With r²SCAN, we obtain for HNi2 [P-3m1] a magnetic moment of 0.24 Bohr magnetons per atom.
Calculations on CGaTi2 MAX phase [P63/mmc] with r²SCAN+D3(BJ)-ATM yield an electronic DOS in a window of about ±0.4 eV centered on the Fermi energy of 0.354 states/eV per atom.
With r²SCAN, we obtain for Ge2Y3 [P4/mbm] an average volume per atom of 24.5 A^3/atom.
With HSE, we obtain for the (10-10) surface of Ti2CoGa3 [P63/mmc] (13.0 Å film) a magnetic moment of 0.57 Bohr magnetons per atom.
With HSE, we obtain for the (100) surface of La3B2N4 [Immm] (3.6 Å film) a WF of 2.57 eV.
With GGA-PBEsol, we obtain for a (0001) film of MoPd3Pt3 (~9 Å thick, indexed on the ordered crystal's axes) an electronic DOS in a window of about ±0.2 eV centered on the Fermi energy of 0.925 states/eV per atom.
Calculations on Nb8Co [I4/mmm] with GGA-PBEsol (remark: without LO-TO splitting) yield an ω_max(Γ) of 230 1/cm.
Calculations on Y replacing Hf (6-fold site) in Co4Ge2Hf3Si2 [C2/m] (1 of 9 replaced) with HSE yield an electronic DOS in a window of about ±0.4 eV centered on the Fermi energy of 0.357 states/eV per atom.
Calculations on the (100) surface of Ru2CoNiAl4 [I4/mmm] (6.2 Å film) with HISS (remark: doubtful: it includes the strain energy of another functional's geometry) yield a surface energy σ of 2.41 J/m^2.
With r²SCAN, we obtain for a neutral B interstitial defect in AgLaSb2 [P4/nmm] (32-site supercell) a largest atomic shift in the host crystal of 0.086 Å.
Calculations on the (11-20) surface of Ir3Ni [P-6m2] (6.7 Å film) with HSE (remark: doubtful: it includes the strain energy of another functional's geometry) yield a surface energy σ of 2.92 J/m^2.
Calculations on chalcopyrite As2SiZn with HSE yield a calculated maximum gap around the Fermi energy of 1.781 eV and a calculated E_gap (HOMO-LUMO) of 1.781 eV. As measured, it has a band gap of 1.7 eV (chalcopyrite, 300 K, direct).
With rev-vdW-DF2, we obtain for MoSTe [Pmmn] a calculated VBM–CBM gap of 0.76 eV.
With r²SCAN+SOC, we obtain for the (10-11) facet of Ag2SrTe2 [P-3m1] (10.6 Å slab) (remark: doubtful: it includes the strain energy of another functional's geometry) a surface energy σ of 0.22 J/m^2.
With r²SCAN+rVV10, we obtain for Ag replacing Sn in Pb5S5SnTe [P3m1] (1 of 4 replaced) a unit cell dimension a of 4.120 Å, a lattice constant c of 22.43 Å, a mean dopant–neighbour distance over the 6 closest atoms of 2.974 Å and a ΔV_atom/V_atom of -2.425 %.
With GGA-PBEsol, we obtain for Au replacing Al in AlB2 [P6/mmm] (1 of 24 replaced) an electronic DOS in a window of about ±0.4 eV centered on the Fermi energy of 0.135 states/eV per atom.
With WC, we obtain for a neutral Ge vacancy (site 1 of 3) in Ge5Si2 [Imma] (Si-rich environment, 28 atoms per supercell) (remark: doubtful: a label or description may not fit the structure that was computed) an E_f of 2.18 eV.
Calculations on the (010) facet of Ag2Cr2S6Sb [C2/m] (16.1 Å slab) with r²SCAN yield an electron affinity (EA) of 4.65 eV.
With PET-OMat-S+D3(BJ) (machine-learned potential), we obtain for the (010) facet of As5Ga6P [Cm] (17.9 Å slab) a surface energy σ of 0.81 J/m^2.
Calculations on the (110) facet of AgC2Na [P4/mmm] (15.8 Å slab) with TASK yield a valence band maximum below the vacuum level of 5.38 eV.
With r²SCAN, we obtain for Ti2MoC2Si [P63mc] an electronic DOS in a window of about ±0.4 eV centered on the Fermi energy of 0.336 states/eV per atom.
With r²SCAN, we obtain for the (110) facet of BaCa8Sr4 [C2/m] (10.3 Å slab) a WF of 2.65 eV.
With GGA-PBEsol, we obtain for Sr2Te3Se3 [Cm] a B_0 of 39 GPa.
Calculations on a neutral Se vacancy (site 2 of 4) in Pt3Se8Ti [P-3m1] (36-atom supercell, referenced to the pure elements) with rVV10 yield an E_f of 1.65 eV.
Calculations on the (100) facet of AuPtRhTi [I-4m2] (7.9 Å slab) with r²SCAN yield an average distance from each atom to its closest neighbor of 2.661 Å, an extent of the slab's atomic coordinates along the surface normal of 6.350 Å and a closest atom–atom distance of 2.571 Å.
With GGA-PBEsol, we obtain for Ni replacing Fe in Al3FeSi2 [Pbcn] (1 of 4 replaced) an electronic DOS in a window of about ±0.4 eV centered on the Fermi energy of 0.240 states/eV per atom.
Calculations on Se replacing O (next to 1 Ni and 2 W) in wolframite NiO4W (1 of 16 replaced) with GGA-PBEsol (remark: not the ground state; doubtful: the moment doesn't fit the electron count, so bands are partly filled on this k-mesh) yield a M_tot per cell of 7.881 Bohr magnetons and a maximum atom-resolved spin moment of 1.530 Bohr magnetons.
With r²SCAN+SOC, we obtain for the (100) facet of Ag3La4Sn [I4/mmm] (10.8 Å slab) (remark: doubtful: it includes the strain energy of another functional's geometry) a surface energy σ of 0.79 J/m^2.
Calculations on Au8Ga2Mg [P-1] with MS1 yield an electronic DOS in a window of about ±0.4 eV centered on the Fermi energy of 0.254 states/eV per atom.
With rVV10, we obtain for Br5IIr2 [P1] (remark: doubtful) an orientationally averaged effective hole mass (harmonic average) of 2.102 m_0.
Calculations on KLiS [P63/mmc] with r²SCAN+D3(BJ)-ATM yield a ΔH_f of -1.44 eV per atom.
With r²SCAN, we obtain for the (10-11) facet of Al2Cu3 [R-3m] (7.0 Å slab) an average distance from each atom to its closest neighbor of 2.485 Å, an extent of the slab's atomic coordinates along the surface normal of 5.963 Å and a closest atom–atom distance of 2.444 Å.